Calculated properties

## ScSb₃Se₃Te₃ in R3m
PBE+D3(BJ) results
V/N: 28.2 Å^3/atom